DFT results

Cmcm CaSO4(100) on P61 In2Se3(10-10) was studied in r2SCAN+rVV10 with HSE06 band edges, where its valence offset (film less substrate) equals -2.94 eV and its conduction offset (film less substrate) equals 3.41 eV.
the (113) ErTaIr₆ surface in No. 123 was studied in r²SCAN, where its surface energy equals 2.62 J/m².
Within r²SCAN, a-ZrO₂ with a Pt₃Mg metal gate (remark: a learned potential made the glass; this method failed a lab check: effective work function on HfO₂) is found to have an effective work function of 4.64 eV.
Within r2SCAN+rVV10 with HSE06 band edges, InP(110) with a hexagonal BN(0001) overlayer is found to have a valence offset (film less substrate) of -1.07 eV and a conduction offset (film less substrate) of 3.06 eV.
Within r2SCAN+rVV10, a Cr₃C₂(100)/SrSnO₃(010) junction (remark: this method failed a lab check: work of separation) is found to have a work of separation of 3.01 J/m².
Within HSE06 + spin-orbit coupling, the In₀.₅Al₀.₀₆₂₅Ga₀.₄₃₇₅As–Al₀.₆₂₅Ga₀.₃₇₅As₀.₄₃₇₅Sb₀.₅₆₂₅ heterointerface, (001) orientation, at the in-plane lattice constant of InP is found to have an electron barrier from the first layer into the second of 0.994 eV, a hole barrier from the first layer into the second of -0.249 eV, a theoretical first layer's gap of 0.742 eV and a theoretical second layer's gap of 1.49 eV.
Within r2SCAN+rVV10, a MnGa(110)/AlP(110) junction, coincidence cell 2 (remark: this method failed a lab check: work of separation) is found to have a work of separation of 1.51 J/m².
Within r2SCAN+rVV10, a PtSn(101̄0)/MgO(100) junction (remark: this method failed a lab check: work of separation) is found to have a work of separation of 0.496 J/m².